When ordered Si0.5Ge0.5 in P-3m1 is calculated with GFN1-xTB (tight binding), the mean electron mass is 0.34 m_e. When CdRbBr3 in P6_3mc is calculated with PBEsol, the mean electron mass is 0.30 m_e. We ran PBE on ordered Ga0.5Al0.5N in Cm (+1.2% biaxial strain in the (001) plane) and found that its mean electron mass is 0.23 m_e. We ran PBE on defect chalcopyrite Al2CdS4 in I-4 (at 2 GPa) and found that its mean electron mass is 0.27 m_e. We ran LDA on GeSi2O6 in C222 and found that its mean electron mass is 0.68 m_e. When SrLi4Se2Br2 in P4/mmm (-1.5% uniaxial strain along [110]) is calculated with PW91, the mean electron mass is 0.61 m_e. We ran LDA on HgZn2S3 in P3m1 (+1% biaxial strain in the (0001) plane) and found that its mean electron mass is 0.10 m_e. We ran r²SCAN on ordered InP0.75As0.25 in Cm and found that its mean electron mass is 0.06 m_e. When ordered ZnSe0.8Te0.2 in I-4m2 is calculated with LDA, the mean electron mass is 0.08 m_e. When ordered ScGa0.5Al0.5O3 in Cm is calculated with PBEsol, the mean electron mass is 0.57 m_e. When ordered Cd0.75Zn0.25S0.5Se0.5 in Cmm2 is calculated with PBEsol, the mean electron mass is 0.09 m_e. We ran PBE on ordered Mg0.8Zn0.2O in R-3m (-1.5% biaxial strain in the (10-10) plane) and found that its mean electron mass is 0.37 m_e. We ran WC on AlIn2N3 in P-3m1 (+2.4% uniaxial strain along [11-20]) and found that its mean electron mass is 0.13 m_e. We ran r²SCAN on Sc4O4TeSe in Cmmm (remark: doubtful) and found that its mean electron mass is 2.11 m_e. When GaPO4 in Pnma is calculated with LDA, the mean electron mass is 0.44 m_e. When CuSbS2 in Pnma (+3.6% shear strain between [100] and [001]) is calculated with LDA, the mean electron mass is 0.65 m_e. We ran PBEsol on BaGe2O5 in P-1 and found that its mean electron mass is 0.32 m_e. We ran BLYP on layered CoLiO2 in R-3m (-1% biaxial strain in the (11-20) plane) and found that its mean electron mass is 1.54 m_e. We ran rev-vdW-DF2 on ordered In0.5Ga0.5Se in R3m (remark: doubtful: the gap is so narrow that the bands may be inverted) and found that its mean electron mass is 0.06 m_e. When AuAsP2O7 in C2 is calculated with PBEsol, the mean electron mass is 1.46 m_e. We ran PBEsol on CdBeSeS in Pmm2 and found that its mean electron mass is 0.18 m_e. When GaB2N3 in Fmm2 is calculated with r2SCAN+rVV10, the mean electron mass is 0.55 m_e. We ran PBEsol on ordered Cd0.6Zn0.4S0.6Se0.4 in Cm (+1.12% shear strain between [001] and [010]) and found that its mean electron mass is 0.10 m_e. When ZrAl2SrO6 in I-42m is calculated with r²SCAN, the mean electron mass is 1.22 m_e. We ran PBE on ordered ZnIn0.5Al1.5O4 in Cm (-3% biaxial strain in the (100) plane) and found that its mean electron mass is 0.30 m_e. When rock-salt ZnO is calculated with PBE+D3(BJ), the mean electron mass is 0.18 m_e. In the lab, ZnO (hexagonal (C6v), P63mc) shows an electron mass of 0.28 m_e (single crystal). We ran PBEsol on Al3P2As in P3m1 and found that its mean electron mass is 0.32 m_e. We ran PBEsol on Ga2Al7P3As6 in Cm (-4.5% uniaxial strain along [100]) and found that its mean electron mass is 0.34 m_e. When Na2O in Pnma (+3% uniaxial strain along [100]) is calculated with PBE, the mean electron mass is 0.29 m_e. When NaLaHf2O6 in P4/mmm is calculated with r²SCAN (remark: doubtful), the mean electron mass is 1.19 m_e. When AlInO3 in P6_3/mmc (+1.5% biaxial strain in the (0001) plane, other dimensions held) is calculated with r²SCAN, the mean electron mass is 0.28 m_e. We ran PBE+D3(BJ) on ordered In0.5Al0.25Ga0.25S0.25Se0.75 in P3m1 (+1.6% uniaxial strain along [1-100]) and found that its mean electron mass is 0.13 m_e.